Calculated properties

| Compound | Space group | Case | Theory | Remark | Result |
|---|---|---|---|---|---|
| α-GeSe | Pnma | Ru on Ge's site | DD-RSH-CAM | a charge may not be stable | zero-phonon line energy E_ZPL for capture of a hole by the defect with charge -1 1.00 eV; structural relaxation energy after a defect of charge -1 captures a hole 0.41 eV; mean energy of the phonons coupled to hole capture by a centre of charge -1 12 meV; lower-bound estimate of the Huang–Rhys parameter S for hole trapping in charge state -1 33.0; classical barrier for nonradiative hole capture in charge state -1 0.22 eV; E_em (radiative h⁺ capture, initial charge -1) 0.59 eV |
| tellurium-I | - | As_i center | r²SCAN+rVV10 with HSE06 band edges | an unsure finite-size correction; a lower state may be missing; this method missed its lab check on levels | E_ZPL (electron capture, initial charge +3) 0.35 eV; d_FC (electron capture, initial charge state +3) 0.13 eV; mean phonon energy E_ph for capture of an electron by the +3 charge state 9 meV; lower limit on the Huang–Rhys factor for electron capture by a center of charge +3 13.2; classical electron capture barrier for charge state +3 0.10 eV; free-to-bound emission linewidth at room temperature (electron capture in charge state +3) 0.19 eV |
| β-silicon nitride | - | Mn_i center | r²SCAN with HSE06 band edges | a lower state may be missing | E_ZPL (electron capture, initial charge +2) 2.98 eV; d_FC (electron capture, initial charge state +2) 0.55 eV; mean phonon energy E_ph for capture of an electron by the +2 charge state 88 meV; lower limit on the Huang–Rhys factor for electron capture by a center of charge +2 6.3; classical electron capture barrier for charge state +2 2.66 eV; free-to-bound emission linewidth at room temperature (electron capture in charge state +2) 0.54 eV |
| tetragonal barium titanium oxide | No. 99 | Y_Ba center | DD-RSH-CAM | the perfect host is probably unstable at 0 K; this method missed its lab check on levels | zero-phonon line energy E_ZPL for capture of a hole by the defect with charge 0 3.65 eV; structural relaxation energy after a defect of charge 0 captures a hole 1.11 eV; mean energy of the phonons coupled to hole capture by a centre of charge 0 84 meV; lower-bound estimate of the Huang–Rhys parameter S for hole trapping in charge state 0 13.2; classical barrier for nonradiative hole capture in charge state 0 1.46 eV; E_em (radiative h⁺ capture, initial charge 0) 2.54 eV |
| polar orthorhombic zirconium oxide | - | Pd_Zr center | DD-RSH-CAM | - | E_ZPL (electron capture, initial charge -1) 3.66 eV; d_FC (electron capture, initial charge state -1) 1.49 eV; mean phonon energy E_ph for capture of an electron by the -1 charge state 73 meV; lower limit on the Huang–Rhys factor for electron capture by a center of charge -1 20.5; classical electron capture barrier for charge state -1 0.79 eV; PL band maximum ħω_max for radiative capture of a CBM electron in charge state -1 2.17 eV |
| monoclinic Al7N8Sc | No. 8 | Ta_Al center, chemically ordered alloy, 2a site, 4 N neighbors, mean bond length 1.91 Å | DFT-HSE06 | - | zero-phonon line energy E_ZPL for capture of a hole by the defect with charge +1 3.29 eV; structural relaxation energy after a defect of charge +1 captures a hole 0.80 eV; mean energy of the phonons coupled to hole capture by a centre of charge +1 82 meV; lower-bound estimate of the Huang–Rhys parameter S for hole trapping in charge state +1 9.8; classical barrier for nonradiative hole capture in charge state +1 1.95 eV; E_em (radiative h⁺ capture, initial charge +1) 2.49 eV |
| sinoite (disilicon dinitride oxide) | - | Al_i center | DD-RSH-CAM | a lower state may be missing; this method missed its lab check on levels | E_ZPL (electron capture, initial charge +2) 4.72 eV; d_FC (electron capture, initial charge state +2) 1.69 eV; mean phonon energy E_ph for capture of an electron by the +2 charge state 59 meV; lower limit on the Huang–Rhys factor for electron capture by a center of charge +2 28.6; classical electron capture barrier for charge state +2 1.36 eV; PL band maximum ħω_max for radiative capture of a CBM electron in charge state +2 3.03 eV |
| cassiterite (stannic oxide) | - | Ca_Sn center | DFT-HSE06 | a charge may not be stable | E_ZPL (electron capture, initial charge -1) 1.77 eV; d_FC (electron capture, initial charge state -1) 1.35 eV; mean phonon energy E_ph for capture of an electron by the -1 charge state 49 meV; lower limit on the Huang–Rhys factor for electron capture by a center of charge -1 27.7; classical electron capture barrier for charge state -1 0.03 eV |
| rhombohedral indium gallium zinc oxide | No. 160 | Co_Zn center | DFT-HSE06 | this method missed its lab check on levels | zero-phonon line energy E_ZPL for capture of a hole by the defect with charge 0 1.62 eV; structural relaxation energy after a defect of charge 0 captures a hole 1.00 eV; mean energy of the phonons coupled to hole capture by a centre of charge 0 64 meV; lower-bound estimate of the Huang–Rhys parameter S for hole trapping in charge state 0 15.5; classical barrier for nonradiative hole capture in charge state 0 0.09 eV |
| α-aluminium oxide | - | Ca_Al center | DFT-HSE06 | a lower state may be missing; a charge may not be stable; not checked against measurements | E_ZPL (electron capture, initial charge 0) 7.16 eV; d_FC (electron capture, initial charge state 0) 1.65 eV; mean phonon energy E_ph for capture of an electron by the 0 charge state 88 meV; lower limit on the Huang–Rhys factor for electron capture by a center of charge 0 18.8; classical electron capture barrier for charge state 0 4.62 eV; PL band maximum ħω_max for radiative capture of a CBM electron in charge state 0 5.52 eV |
| 4H-silicon carbide | - | Cd_C center, substitutional site 2b, coordination number 4 with Si ligands, mean bond length at the site 1.88 Å | r²SCAN with HSE06 band edges | - | E_ZPL (electron capture, initial charge +2) 1.59 eV; d_FC (electron capture, initial charge state +2) 0.22 eV; mean phonon energy E_ph for capture of an electron by the +2 charge state 78 meV; lower limit on the Huang–Rhys factor for electron capture by a center of charge +2 2.7; classical electron capture barrier for charge state +2 2.19 eV; free-to-bound emission linewidth at room temperature (electron capture in charge state +2) 0.32 eV |
| gallium(III) arsenide | - | Au_Ga center | DFT-HSE06 | - | zero-phonon line energy E_ZPL for capture of a hole by the defect with charge -2 0.81 eV; structural relaxation energy after a defect of charge -2 captures a hole 0.13 eV; mean energy of the phonons coupled to hole capture by a centre of charge -2 24 meV; lower-bound estimate of the Huang–Rhys parameter S for hole trapping in charge state -2 5.4; classical barrier for nonradiative hole capture in charge state -2 0.86 eV; E_em (radiative h⁺ capture, initial charge -2) 0.67 eV |
| cuprite (dicopper oxide) | - | Cr_i center | DFT-HSE06 | a lower state may be missing; the guest may have taken a host atom's site; this method missed its lab check on levels | zero-phonon line energy E_ZPL for capture of a hole by the defect with charge 0 1.32 eV; structural relaxation energy after a defect of charge 0 captures a hole 0.37 eV; mean energy of the phonons coupled to hole capture by a centre of charge 0 26 meV; classical barrier for nonradiative hole capture in charge state 0 0.62 eV; E_em (radiative h⁺ capture, initial charge 0) 0.96 eV; full width at half maximum of the emission band at room temperature for hole capture at charge 0 0.34 eV |
| GeSi3 | P-4m2 | interstitial W, an ordered alloy | DD-RSH-CAM | a lower state may be missing; this method missed its lab check on levels | E_ZPL (electron capture, initial charge +1) 0.59 eV; d_FC (electron capture, initial charge state +1) 0.06 eV; PL band maximum ħω_max for radiative capture of a CBM electron in charge state +1 0.53 eV; free-to-bound emission linewidth at room temperature (electron capture in charge state +1) 0.13 eV |
| α-quartz germanium oxide | - | Fe_Ge center | DFT-HSE06 | this method missed its lab check on levels | E_ZPL (electron capture, initial charge 0) 3.40 eV; d_FC (electron capture, initial charge state 0) 1.35 eV; mean phonon energy E_ph for capture of an electron by the 0 charge state 90 meV; classical electron capture barrier for charge state 0 0.78 eV; PL band maximum ħω_max for radiative capture of a CBM electron in charge state 0 2.05 eV; free-to-bound emission linewidth at room temperature (electron capture in charge state 0) 0.85 eV |
| MgO | Fm-3m | Ba on Mg's site | DFT-HSE06 | - | E_ZPL (electron capture, initial charge +1) 5.98 eV; d_FC (electron capture, initial charge state +1) 1.08 eV; mean phonon energy E_ph for capture of an electron by the +1 charge state 77 meV; lower limit on the Huang–Rhys factor for electron capture by a center of charge +1 14.0; classical electron capture barrier for charge state +1 5.59 eV; PL band maximum ħω_max for radiative capture of a CBM electron in charge state +1 4.90 eV |
| 2H-tungsten diselenide | - | Sc_W center | r²SCAN+rVV10 with HSE06 band edges | this method missed its lab check on levels | E_ZPL (electron capture, initial charge 0) 1.06 eV; d_FC (electron capture, initial charge state 0) 0.02 eV; free-to-bound emission linewidth at room temperature (electron capture in charge state 0) 0.08 eV |
| orthorhombic HZO | No. 65 | Ti_i center | DFT-HSE06 | a lower state may be missing; this method missed its lab check on levels | zero-phonon line energy E_ZPL for capture of a hole by the defect with charge +3 2.80 eV; structural relaxation energy after a defect of charge +3 captures a hole 1.13 eV; mean energy of the phonons coupled to hole capture by a centre of charge +3 72 meV; lower-bound estimate of the Huang–Rhys parameter S for hole trapping in charge state +3 15.8; classical barrier for nonradiative hole capture in charge state +3 0.61 eV; E_em (radiative h⁺ capture, initial charge +3) 1.67 eV |
| 2H-WS2 | P63/mmc | I on S's site | r²SCAN+rVV10 with HSE06 band edges | this method missed its lab check on levels | zero-phonon line energy E_ZPL for capture of a hole by the defect with charge 0 1.17 eV; structural relaxation energy after a defect of charge 0 captures a hole 0.07 eV; full width at half maximum of the emission band at room temperature for hole capture at charge 0 0.14 eV |
| zinc-blende GaP | F-43m | O on P's site | DFT-HSE06 | this method missed its lab check on levels | zero-phonon line energy E_ZPL for capture of a hole by the defect with charge 0 1.40 eV; structural relaxation energy after a defect of charge 0 captures a hole 0.36 eV; mean energy of the phonons coupled to hole capture by a centre of charge 0 20 meV; lower-bound estimate of the Huang–Rhys parameter S for hole trapping in charge state 0 18.1; classical barrier for nonradiative hole capture in charge state 0 0.75 eV; E_em (radiative h⁺ capture, initial charge 0) 1.04 eV |
| monoclinic Al3N4Y | No. 8 | Ga_Y center, alloy with an ordered atomic arrangement | DFT-HSE06 | a charge may not be stable | E_ZPL (electron capture, initial charge +1) 3.44 eV; d_FC (electron capture, initial charge state +1) 0.87 eV; mean phonon energy E_ph for capture of an electron by the +1 charge state 68 meV; lower limit on the Huang–Rhys factor for electron capture by a center of charge +1 12.9; classical electron capture barrier for charge state +1 1.90 eV; PL band maximum ħω_max for radiative capture of a CBM electron in charge state +1 2.57 eV |
| diamond cubic Si | Fd-3m | interstitial W | DD-RSH-CAM | a lower state may be missing; this method missed its lab check on levels | E_ZPL (electron capture, initial charge +1) 0.74 eV; d_FC (electron capture, initial charge state +1) 0.10 eV; mean phonon energy E_ph for capture of an electron by the +1 charge state 36 meV; lower limit on the Huang–Rhys factor for electron capture by a center of charge +1 2.8; classical electron capture barrier for charge state +1 1.03 eV; PL band maximum ħω_max for radiative capture of a CBM electron in charge state +1 0.64 eV |
| gallium(III) nitride | - | Ti_i center | DD-RSH-CAM | a lower state may be missing; this method missed its lab check on levels | zero-phonon line energy E_ZPL for capture of a hole by the defect with charge +2 2.25 eV; structural relaxation energy after a defect of charge +2 captures a hole 0.94 eV; mean energy of the phonons coupled to hole capture by a centre of charge +2 63 meV; classical barrier for nonradiative hole capture in charge state +2 0.46 eV; E_em (radiative h⁺ capture, initial charge +2) 1.31 eV; full width at half maximum of the emission band at room temperature for hole capture at charge +2 0.63 eV |
| tetragonal lead titanium oxide | No. 99 | Mg_i center | DFT-HSE06 | a lower state may be missing; this method missed its lab check on levels | zero-phonon line energy E_ZPL for capture of a hole by the defect with charge +1 2.66 eV; structural relaxation energy after a defect of charge +1 captures a hole 0.88 eV; mean energy of the phonons coupled to hole capture by a centre of charge +1 81 meV; lower-bound estimate of the Huang–Rhys parameter S for hole trapping in charge state +1 10.8; classical barrier for nonradiative hole capture in charge state +1 0.91 eV; E_em (radiative h⁺ capture, initial charge +1) 1.78 eV |